Simulation summary

crystal; symmetry; system; theory; resistivity times mean free path, ρλ (in the basal plane) [10⁻¹⁶ Ω m²]; resistivity times mean free path, ρλ (along c) [10⁻¹⁶ Ω m²]
tetragonal Ni-Cu-Al compound Ni2CuAl; P4/mmm; -; r²SCAN+rVV10; 23.70; 12.74
V2NiCu; P4/mmm; -; r²SCAN; 6.108; 11.66
hexagonal Pd-Rh compound PdRh3; P-6m2; -; r²SCAN; 4.663; 4.557
tetragonal Ta-W-Mo-Rh compound TaWMoRh; P4mm; -; r²SCAN; 8.433; 10.88
CaLaS2; R-3m; on the lattice of CaYS2; PBEsol; 16.10; 19.23
tetragonal Ta-In-Al compound Ta2InAl; I-4m2; keeping the Zr2InAl lattice; PBEsol; 18.62; 7.945
tetragonal Ti-Hf compound TiHf3; P4/mmm; -; PBEsol; 7.136; 4.561
rhombohedral Au-In-Ga compound AuIn2Ga; R3m; -; r²SCAN; 11.74; 9.715
LaAuGe; P-6m2; -; PBEsol; 24.12; 12.92
hexagonal Ca-Ni-Zn compound CaNi3Zn2; P6/mmm; keeping the CaNi3Al2 lattice; PBEsol; 21.05; 6.869
PtLi2In; P4/mmm; -; r²SCAN; 9.627; 11.81
tetragonal Zr-Hf-Mo compound ZrHfMo; I4mm; keeping the ZrNbMo lattice; PBEsol; 5.612; 9.632